DFT results

When bond breaking in a free SiF molecule to give neutral Si and F atoms is calculated with PBE0-D3(BJ)//ωB97X-D3(BJ) (remark: not checked against measurements), the dissociation energy at 0 K is 5.94 eV.

We ran transition-state theory on RPBE//r²SCAN+rVV10 on the reaction CH2CH(CH3)2* → H* + CH2C(CH3)2(g) (β-hydride elimination; the group's β H atom goes to a surface Si atom that is two bonds from its site) at the two atoms of one dimer (Si-CH2CH(CH3)2 and Si-H) on otherwise uncovered silicon (001) surface with 2×1 periodicity (surface cell area 2.36 nm²) (remark: not checked against measurements; a state with two lone dangling bonds may have a lower, spin-polarized form; the products lie above the transition state) and found that its log10 k (k in s⁻¹) at 400 °C is 4.9, its log10 k (k in s⁻¹) at 600 °C is 6.8, its log10 k (k in s⁻¹) at 800 °C is 8.1 and its log10 k (k in s⁻¹) at 1000 °C is 8.9.

We ran harmonic transition-state theory on r²SCAN+rVV10//rev-vdW-DF2 on the reaction Al(acac)(CH3)* → Al(CH3)* + acac* on Ru(10-15) (acac: acetylacetonate) (remark: the same calculation in rev-vdW-DF2 missed its lab check on barriers; the saddle is mainly another motion than the bond's breaking) and found that its log10 of the forward rate coefficient in s⁻¹ at 200 °C is 2.5, its log10 of the forward rate coefficient in s⁻¹ at 300 °C is 4.7, its log10 of the forward rate coefficient in s⁻¹ at 400 °C is 6.2 and its lg(k_rev/s⁻¹) at 300 °C, site-normalised, unit coverages is 4.4.

When a freestanding 0.85-nm-thick (001)-oriented thin film of TiSi₂ [Fddd] (a < b < c setting, 4 atomic planes, 300 K, I ∥ [100]) is calculated with PBEsol on rescaled r²SCAN geometries (remark: not checked against measurements), the ballistic conductance per unit width for a Fermi level shift of -0.2 eV is 5.81 G₀/nm, the ballistic conductance per unit width for a Fermi level shift of -0.1 eV is 6.13 G₀/nm, the ballistic conductance per unit width for a Fermi level shift of +0.1 eV is 8.59 G₀/nm and the ballistic conductance per unit width for a Fermi level shift of +0.2 eV is 9.09 G₀/nm.

We ran ωB97X-D3(BJ) on gaseous SOBr2⁻ (doublet, anion of: thionyl bromide) and found that its vibrational zero-point energy is 0.127 eV.

When H₃O⁺-assisted cleavage of the Ge–N bond in Ge(OH)₃-NHGe(OH)₃ (a model cluster for the oxidized germanium nitride surface) by HF in water (3 extra explicit H2O, [preassociated etchant] = 1 M, associative mechanism) is calculated with B3LYP-D4/C-PCM (remark: this method missed its lab check), the Gibbs free energy rise ΔG (25 °C, between the two barrier-defining points of ωB97M-V) is 26.7 kJ/mol.

We ran r²SCAN+rVV10 on HF-adsorbed GaN(101̄0) (surface density 9.1 HF nm⁻², no preadsorbed species) (surface unit cell of 0.99 nm²) (remark: a rebuilt layer, which a real surface needn't reach) and found that its mean QTAIM (Bader) atomic charge of added F bonded to 1 Ga is -0.77 e and its mean F-Ga bond length for added fluorine bonded to 1 Ga is 1.812 Å.

When a B atom (bonded to 3 F, and to O of the surface) of intact adsorbed BF3 on (0001) face of low quartz (α-SiO₂), terminated by geminal silanols at 9.7 per nm² (coverage 0.70 × 10¹⁴ cm⁻²) is calculated with PBEsol ΔSCF on r²SCAN+rVV10 geometries (remark: not checked against measurements), the ΔEB(B 1s) relative to B bound to 3 F in BF₃(g) is -2.61 eV.

We ran scalar-relativistic CCSD(T) on an isolated system of one neutral nitrogen atom and one neutral oxygen atom (lowest state found, head-on (180° c.m. scattering), c.m. energies) (remark: not checked against measurements) and found that its closest-approach distance at 1000 eV is 0.2326 Å and its closest-approach distance at 3000 eV is 0.1281 Å.

When interstitial Ru in α-AlF3 [R-3c] is calculated with r2SCAN, the Q_Bader(Ru), q = +2 is 1.27 e, the Q_Bader(Ru), q = +1 is 0.85 e, the Q_Bader(Ru), q = 0 is 0.02 e, the Q_Bader(Ru), q = -1 is -0.56 e and the Q_Bader(Ru), q = -2 is -1.21 e.

We ran r2SCAN on an O atom (bonded to 3 In and 1 Ga; 2.79 Å from the defect) at an O vacancy holding one H (charge -1; as H on metal; the missing O was bonded to 2 In and 1 Ga; nearest metals Ga at 2.0 Å, In at 2.7 Å, In at 3.0 Å, In at 3.1 Å and In at 3.4 Å) in amorphous In-Ga-Zn oxide (In:Ga:Zn = 10:1:1) (remark: not checked against measurements; a learned potential made the glass; it may ionize in a larger cell; metals trap two of the electrons, and in HSE06 such forms are almost never as stable as charge +1; includes a lasting rearrangement of the glass; without the cell's charged background, about 0.2 eV higher per unit of positive charge; with the core hole its sign may differ) and found that its initial-state O 1s binding energy relative to the average for oxygen in the defect-free film is 0.35 eV and its initial-state O 1s core-level binding energy shift relative to the same atom in the defect-free structure is 0.29 eV.

When wurtzite GaN with Y on 33.3% of the cation sites ((0001) film at +1% biaxial strain, one quasi-random Ga32Y16N48 cell, uniform polarization reversal through the layered hexagonal structure) is calculated with HSE06 on r²SCAN+rVV10 geometries, the calculated VBM–CBM gap (at the transition state) is 2.5 eV.

When the gas-phase reaction HfCp(NMe2)3 → HfCp(NMe2)2 + NMe2 is calculated with ωB97M-V//PBE0-D3(BJ) (remark: not checked against measurements), the DH_298 (bond dissociation enthalpy) is 376.3 kJ/mol, the ΔGr at 298 K and 1 bar is 317 kJ/mol, the ΔGr at 500 K and 1 bar is 276 kJ/mol and the ΔGr at 700 K and 1 bar is 237 kJ/mol.

When a free-standing 0.92 nm diameter [2-1-10] nanowire of TaN [P-6m2] (18 atoms per repeat, as Ta9N9) is calculated with RPBE on rescaled r²SCAN geometries (remark: not checked against measurements), the energy per atom relative to the bulk crystal at 0 K is 0.835 eV per atom and the effective surface energy γ_eff at 0 K (excess energy per nominal area) is 2.80 J/m^2.

We ran r²SCAN+rVV10 on aluminum cluster containing 3 atoms, supported on molybdenum(110) (without surface reaction) (remark: this method missed its lab check) and found that its energy of the heaped or upright form less the flat-lying form is 2.07 eV.

When an isolated system of one neutral tin atom and one neutral tantalum atom (lowest-energy electronic solution found) is calculated with scalar-relativistic r²SCAN, the ε_HOMO(R = 0.4 Å) is -4.96 eV, the ε_HOMO(R = 0.45 Å) is -4.82 eV, the ε_HOMO(R = 0.5 Å) is -4.60 eV, the ε_HOMO(R = 0.6 Å) is -4.90 eV, the ε_HOMO(R = 0.7 Å) is -4.59 eV and the ε_HOMO(R = 0.8 Å) is -4.49 eV.

When the reaction Ru(EtCp)2 → C14H17Ru* + H* (by C-H scission; Ru(EtCp)2 = bis(ethylcyclopentadienyl)ruthenium) at a full inhibitor layer of acetic acid (bound by AcOH + OH* → C2H3O2* + H2O; 5.6 per nm²) on OH-covered Cu₂O(100) (5.6 bridging OH per nm²), a model for native Cu oxide (surface cell area 1.43 nm², p = 10 Pa) is calculated with transition-state theory on rev-vdW-DF2//r²SCAN+rVV10 (remark: not checked against measurements; a higher saddle may lie on the way; other bonds change too; the product can fall back, so it assumes a further step that takes 1 s; with estimated vibrations), the log10 of net reaction events per site per second at 150 °C, disregarding competing reactions is -35.8, the log10 of net reaction events per site per second at 250 °C, disregarding competing reactions is -31.6 and the log10 of net reaction events per site per second at 350 °C, disregarding competing reactions is -28.7.

When the reaction [C5H9O2]* + Hf(NMe2)4 → NMe2* + [C5H9O2]Hf(NMe2)3 (Hf(NMe2)4 = tetrakis(dimethylamido)hafnium) at a full inhibitor layer of pivalic acid (bound by tBuCOOH + NH2* → C5H9O2* + NH3; 3.4 per nm²) on amorphous Si3N4 with 4.3 NH2 and 4.3 NH per nm² (1.16 nm² cell, gas at 10 Pa) is calculated with transition-state theory on optB88-vdW//r²SCAN+rVV10 (remark: not checked against measurements; from a constrained structure, not a true saddle; its edge-sharing tetrahedra may be unusually reactive; one patch of a glass that a learned potential made; other bonds change too; the slab has a lower form; with estimated vibrations), the Arrhenius activation energy for reaction from the adsorbed state (250 °C) is 5.70 eV, the lg(k/s⁻¹) for the reaction starting from the adsorbed state, 250 °C is -46.4 and the log10 of the reaction probability per surface collision at 250 °C is -58.0.

When the elementary step Sc(C₂H₅)Br₂* → ScBr₂* + C₂H₅* on Al₃Sc(111) with mixed Al/Sc termination is calculated with RPBE//rev-vdW-DF2, the activation energy from the adsorbed reactant is 0.58 eV.

We ran r²SCAN + T-matrix and Boltzmann transport on interstitial Zn in C [Fd-3m] (neutral, 1e20 defects/cm³) (remark: this method missed its lab check) and found that its mean phonon-defect scattering rate at 4 THz (force-constant perturbation only) is 0.62 ns⁻¹, its mean phonon-defect scattering rate at 6 THz (force-constant perturbation only) is 3.5 ns⁻¹, its mean phonon-defect scattering rate at 8 THz (force-constant perturbation only) is 14 ns⁻¹, its mean phonon-defect scattering rate at 12 THz (force-constant perturbation only) is 210 ns⁻¹, its mean phonon-defect scattering rate at 16 THz (force-constant perturbation only) is 210 ns⁻¹ and its mean phonon-defect scattering rate at 24 THz (force-constant perturbation only) is 150 ns⁻¹.

We ran r²SCAN+rVV10 on monoclinic Hf₀.₅Zr₀.₅O₂, space group P21/c, doped with yttrium (6.25% of cation sites) and containing 1.56% compensating oxygen vacancies (epitaxially strained to the (111) plane of the polar phase at 0% biaxial strain, in its own lowest-energy orientation, single Hf₁₅Zr₁₅Y₂O₆₃ SQS) (remark: the monoclinic phase is strongly distorted) and found that its effective coordination number around O is 3.2 and its average bond length of O is 2.134 Å.

We ran HSE06 on r²SCAN geometries on an O atom (neighbours Zn at 1.91 Å (which has 3 O), Zn at 1.93 Å (4 O), Zn at 2.00 Å (4 O), Zn at 2.01 Å (3 O); 3.84 Å from the defect) at an O vacancy holding one H (charge 0; as H on metal; the missing O was bonded to 1 Ga and 3 Zn; nearest metals Zn at 1.8 Å, Ga at 1.9 Å, Zn at 2.2 Å, Zn at 2.7 Å and Zn at 3.5 Å) in amorphous In-Ga-Zn-O (In:Ga:Zn = 1:3:6) (remark: not checked against measurements; a learned potential made the glass; it may ionize in a larger cell; this form is never the stable one in HSE06) and found that its isotropic ¹⁷O hyperfine constant a_iso is -97.0 MHz, its smallest-magnitude principal component of the oxygen-17 hyperfine interaction is -84.0 MHz, its ¹⁷O hyperfine principal value (intermediate in magnitude) is -84.0 MHz and its principal value of A(¹⁷O) with the largest magnitude is -122 MHz.

We ran r²SCAN on HSE06 geometries on the magnesium–hydrogen complex (Mg_Si–Hᵢ) in 4H-SiC (4H polytype, charge +1, spin 1, on the quasi-cubic site of Si, about Cs symmetry, nucleus: Si with 4 C at 1.85 to 1.90 Å, 3.74 Å from the atom with the most spin) and found that its net unpaired spin inside the atomic Voronoi polyhedron is -0.002 electrons.

When the reaction SiCl2I2* → SiClI2* + Cl* on Si-terminated tetragonal MoSi2(112) is calculated with rev-vdW-DF2 (remark: this method missed its lab check; the path may rise further; the barrier may be far too high, as the path may not begin at the reactant's lowest pose; only an estimate, as no saddle converged), the transition-state energy referenced to the vapor-phase reactant is -0.50 eV.

We ran r²SCAN with HSE06 band edges on a substitutional gallium impurity at the zirconium site (Ga_Zr) in zircon (ZrSiO₄) (dopant-favourable growth limit, (Δμ_Ga, Δμ_Zr) = (-3.57, -9.29) eV with respect to the elements) (remark: an unsure finite-size correction; not checked against measurements) and found that its charge-state -3 formation energy (EF at the VB maximum) is 16.91 eV.

We ran DD-PBE0 on hydrogen interstitial (H_i) in a-In-Ga-Zn-O with In:Ga:Zn = 3:2:1 (model 1 (174 atoms/cell)) (remark: a learned potential made the glass; not checked against measurements) and found that its charge transition level ε(+1/-1) below the CBM using the lowest-energy site of each charge state (-1 state restricted to the hydride) is -0.51 eV and its trap depth below EC of the (+1/-1) level, with the energetically preferred site taken for each charge is -0.15 eV.

We ran ωB97X-D3(BJ) on gaseous Si(NH2)3(OSiCl2(CH2CH2CH3)) and found that its μ is 1.90 D.

When the gas-phase reaction AlCl2(OtBu) → AlCl2(OH) + Me2C=CH2 is calculated with ωB97M-V//PBE0-D3(BJ) (remark: not checked against measurements), the reaction enthalpy ΔHr at T = 298 K is 62.2 kJ/mol, the ΔGr at 298 K and 1 bar is 8 kJ/mol, the ΔGr at 500 K and 1 bar is -32 kJ/mol and the ΔGr at 700 K and 1 bar is -72 kJ/mol.

When the gas-phase dissociative electron attachment e⁻ + tBuNH2 → CH3C(CH2)(CH3)NH2 + H⁻ (parent molecule: tert-butylamine) is calculated with r²SCAN-D4//ωB97X-D3(BJ) (remark: not checked against measurements), the thermodynamic threshold (T = 0 K) is 3.39 eV.

When an O atom (bonded to 3 Ga; 3.19 Å from the defect) at interstitial H (charge +1; as a hydroxyl; nearest metals Ga at 2.4 Å, Ga at 2.5 Å, Ga at 3.0 Å, Ga at 3.3 Å and Ga at 3.4 Å) in Ga₂O₃ in the amorphous phase is calculated with HSE06 on r²SCAN geometries (remark: such values missed their lab check; a learned potential made the glass), the C_Q(¹⁷O) is 5.67 MHz.

We ran RPBE//PBE0-D3(BJ) on the gas-phase reaction AlH(CH3)2 → Al(CH3) + CH4 (remark: not checked against measurements) and found that its reaction enthalpy ΔrH at T = 298 K is 84.7 kJ/mol.

We ran r2SCAN on an O atom (bonded to 2 In and 1 Ga at 1.82 to 2.20 Å) in amorphous InGaZnO4 (cooled at 270 K/ps) (defect-free, quenched sample 2) (remark: such values missed their lab check; a learned potential made the glass) and found that its C_Q(¹⁷O) is 5.56 MHz and its η (EFG) is 0.45.